Calculated properties

ruthenium incorporated at one Si lattice site 0.4 Å beneath the NbSi₂(101̄2) surface (Si-terminated)
functional: BEEF-vdW on rescaled rev-vdW-DF2 geometries
remark: the same calculation in rev-vdW-DF2 missed its lab check on pure metals
E_f(Ru_Si) with respect to solid Ru and Si: 1.33 eV
impurity segregation energy, E(this site) − E(same site type 4.1 Å deep): -0.51 eV

O_Mo defect 4.6 Å beneath the Si-terminated hexagonal MoSi₂(101̄1) surface, relaxed O position: off-site
functional: r²SCAN+rVV10 on rescaled rev-vdW-DF2 geometries
remark: the same calculation in rev-vdW-DF2 missed its lab check on pure metals
formation energy of substitutional O on the Mo site relative to H₂O(g) − H₂(g) and Mo(s): 3.35 eV

oxygen incorporated at one Si lattice site 5.3 Å beneath the ZrSi₂(021) surface (Si-terminated), axes c < a < b, O relaxes off the site
functional: r²SCAN+rVV10 on rescaled rev-vdW-DF2 geometries
remark: the same calculation in rev-vdW-DF2 missed its lab check on pure metals
formation energy of substitutional O on the Si site relative to H₂O(g) − H₂(g) and Si(s): 1.89 eV

P_Ti defect 5.1 Å beneath the Si/Ti-terminated (210) surface of TiSi, axes b < c < a, P relaxes off the site
functional: BEEF-vdW on rescaled rev-vdW-DF2 geometries
remark: the same calculation in rev-vdW-DF2 missed its lab check on pure metals
formation energy of substitutional P at the Ti site relative to PH₃(g) − 3/2 H₂(g) and Ti(s): 3.41 eV

Ga substituting for one Ru atom 0.8 Å beneath the stepped Ru(101̄5) surface
functional: RPBE on rescaled rev-vdW-DF2 geometries
remark: the same calculation in rev-vdW-DF2 missed its lab check on pure metals
formation energy of substitutional Ga at the Ru site relative to GaH₃(g) − 3/2 H₂(g) and Ru(s): -2.42 eV
impurity segregation energy, E(this site) − E(same site type 3.9 Å deep): -1.15 eV

aluminum incorporated at one Si lattice site 4.5 Å beneath the IrSi(011) surface (Si-terminated), lattice parameters b < a < c
functional: BEEF-vdW on rescaled rev-vdW-DF2 geometries
remark: the same calculation in rev-vdW-DF2 missed its lab check on pure metals
E_f(Al_Si) with respect to solid Al and Si: 0.26 eV

substitutional Cu on the Ta site in amorphous Ta₄₀W₃₅Si₂₅, site average
functional: PBEsol on r²SCAN geometries
remark: not checked against measurements; a learned potential made the glass; only 2 sites gave a value
substitution energy relative to bulk Cu and bulk Ta: 1.00 eV

B_Al in Al₃Ti(110) (Al-terminated, top-plane site)
functional: rev-vdW-DF2
remark: this method missed its lab check on pure metals
formation energy of substitutional B at the Al site relative to BH₃(g) − 3/2 H₂(g) and Al(s): 0.33 eV
impurity segregation energy, E(this site) − E(same site type 5.4 Å deep): -0.54 eV

Ag in place of one Rh atom 4.0 Å below the Rh(110) surface
functional: rev-vdW-DF2
remark: this method missed its lab check on pure metals
E_f(Ag_Rh) with respect to solid Ag and Rh: 1.05 eV
impurity segregation energy, E(this site) − E(same site type 5.2 Å deep): -0.05 eV

ferromagnetic Ni(111) with one Ni atom at a depth of 4.0 Å replaced by Ti
functional: BEEF-vdW on rescaled rev-vdW-DF2 geometries
remark: the same calculation in rev-vdW-DF2 missed its lab check on pure metals
Ti_Ni defect formation energy (μ_Ti from solid Ti, μ_Ni from ferromagnetic bulk Ni): -1.44 eV

N_Si defect 3.3 Å beneath the Ni/Si-terminated (010) surface of NiSi, lattice parameters b < a < c
functional: r²SCAN+rVV10 on rescaled rev-vdW-DF2 geometries
remark: the same calculation in rev-vdW-DF2 missed its lab check on pure metals
formation energy of substitutional N at the Si site relative to NH₃(g) − 3/2 H₂(g) and Si(s): 3.85 eV
impurity segregation energy, E(this site) − E(same site type 5.0 Å deep): -0.07 eV

C in place of one Ti atom 4.2 Å below the Si-terminated C49-TiSi2(021) surface, axes a < c < b, C relaxes off the site
functional: RPBE on rescaled rev-vdW-DF2 geometries
remark: the same calculation in rev-vdW-DF2 missed its lab check on pure metals; the real surface would probably be partly covered by its own adatoms
ΔE for host + CH₄(g) → host with C in place of one Ti + 2 H₂(g) + Ti(s): 5.63 eV
impurity segregation energy, E(this site) − E(same site type 4.5 Å deep): -0.16 eV

substitutional C impurity at a lattice site 3.9 Å beneath the (100) surface of Pd, relaxed C position: off-site
functional: RPBE on rescaled rev-vdW-DF2 geometries
remark: the same calculation in rev-vdW-DF2 missed its lab check on pure metals
ΔE for host + CH₄(g) → host with C in place of one Pd + 2 H₂(g) + Pd(s): 2.52 eV

C_Si in NiSi₂(111) (Si-terminated, top-plane site), relaxed C position: off-site
functional: BEEF-vdW on rescaled rev-vdW-DF2 geometries
remark: the same calculation in rev-vdW-DF2 missed its lab check on pure metals
ΔE for host + CH₄(g) → host with C in place of one Si + 2 H₂(g) + Si(s): 4.27 eV

Si_Co antisite 0.9 Å below the Co/Si-terminated CoSi(100) surface, relaxed Si position: off-site
functional: RPBE on rescaled rev-vdW-DF2 geometries
remark: the same calculation in rev-vdW-DF2 missed its lab check on pure metals; the clean slab may be magnetic
Si_Co defect formation energy (μ_Si from solid Si, μ_Co from ferromagnetic bulk Co): 0.97 eV

single substitutional As impurity in the surface plane of Ir(100), relaxed As position: off-site
functional: BEEF-vdW on rescaled rev-vdW-DF2 geometries
remark: the same calculation in rev-vdW-DF2 missed its lab check on pure metals; the real surface reconstructs, unlike this one
formation energy of substitutional As at the Ir site relative to AsH₃(g) − 3/2 H₂(g) and Ir(s): -2.24 eV
impurity segregation energy, E(this site) − E(same site type 3.8 Å deep): -3.00 eV